Simulation summary

crystal  system  theory  remark  result
clean C54 TiSi2(001) surface  surface Ti atom (bonded to H and 8 Si; level with the adsorbate-free surface's top heavy atom) beside intact adsorbed AlEt3, adsorbed at a surface density of 0.64 × 10¹⁴ per cm²  PBEsol ΔSCF on r2SCAN+rVV10 geometries  its lab check passed, but had no case like this; the thin slab distorts; the surface is metastable, as it has a lower form  Ti 2p3/2 binding energy shift relative to the substrate peak 0.46 eV
fluorinated rutile TiO2(110) with terminal and bridging F coverages of 5.2 and 5.2 nm⁻²  surface Ti atom (bonded to F and 5 O; 1.8 Å below the surface's top heavy atom; one of 6 alike)  r2SCAN ΔSCF on r2SCAN+rVV10 geometries  its lab check passed, but had no case like this; one of several forms of this termination; the surface is metastable, as it has a lower form; less sure for a transition metal in a compound  Ti 2p3/2 binding energy shift relative to the substrate peak 0.32 eV; initial-state term of ΔE_B(Ti 2p3/2) relative to the substrate line -0.05 eV; final-state (screening) contribution to the Ti 2p3/2 binding energy shift from the substrate line 0.37 eV
clean TiN(100)  surface Ti atom (bonded to 5 N, and to Cl of the adsorbate; 0.1 Å below the adsorbate-free surface's top heavy atom; one of 3 alike) beside intact adsorbed AlCl3, adsorbed at a surface density of 0.86 × 10¹⁴ per cm²  r2SCAN ΔSCF on r2SCAN+rVV10 geometries  its lab check passed, but had no case like this  Ti 2p3/2 binding energy shift relative to the substrate peak 0.06 eV; initial-state term of ΔE_B(Ti 2p3/2) relative to the substrate line 0.15 eV; final-state (screening) contribution to the Ti 2p3/2 binding energy shift from the substrate line -0.09 eV